1. strontium diiodide [P42/mnm]: DFT (r2SCAN) net magnetization 0.00 μB/atom
2. TlMgGaF6 [Imma]: DFT (r2SCAN) net magnetization 0.00 μB/atom
3. K3SbTe3Se [R3m]: r2SCAN+rVV10 net magnetization 0.00 μB/atom
4. Co(CO3)F [C2/c]: r2SCAN+U+rVV10 net magnetization 0.00 μB/atom
5. Mn3NbO6 [C2/c]: DFT (r2SCAN) net magnetization 0.00 μB/atom
6. GdV [C2/c]: DFT (r2SCAN) (remark: the magnetic order is undecided) net magnetization 3.18 μB/atom
7. Ni3Sb2O8 [Cm]: r2SCAN+U net magnetization 0.00 μB/atom
8. Ga3VO7 [R3m]: DFT (r2SCAN) net magnetization 0.00 μB/atom